r2SCAN meta-GGA run on CaMnRuP2 in I-4m2 finished: magnetic moment = 0.00 Bohr magnetons per atom
r2SCAN meta-GGA run on Ti2S3 in C2/m finished: magnetic moment = 0.00 Bohr magnetons per atom
r2SCAN+U run on CsCoPuCl6 in C2 finished: magnetic moment = 0.22 Bohr magnetons per atom
r2SCAN+U run on tetragonal BaSrNiO4 in I4mm finished: magnetic moment = 0.00 Bohr magnetons per atom
r2SCAN meta-GGA run on monoclinic Ca2MgTaO6 in P21/c finished: magnetic moment = 0.10 Bohr magnetons per atom
r2SCAN+U run on tetragonal Sr2La2Mn4O11 in I4/mmm finished: magnetic moment = 0.00 Bohr magnetons per atom
r2SCAN+U run on helvine (Be3Mn4Si3O12S) finished: magnetic moment = 0.00 Bohr magnetons per atom
r2SCAN meta-GGA run on orthorhombic FeIr3 in Cmmm finished: magnetic moment = 0.00 Bohr magnetons per atom